First-principles data

At the HSE06 on r2SCAN geometries level, the recoil ejection of Hf from the surface of hydroxylated m-HfO2(-111) (terminal OH: 2.3 nm⁻², bridging OH: 2.3 nm⁻²) with 4.6 nm⁻² F replacing OH (Hf kicked along the outward surface normal, bonded by 5 Hf-O and 2 Hf-F bonds, 1.19 Å beneath the topmost atom, 1.31 nm² supercell, T = 0 K) (remark: not checked against measurements) shows a frozen-geometry removal energy E_rem of neutral Hf of 25.67 eV.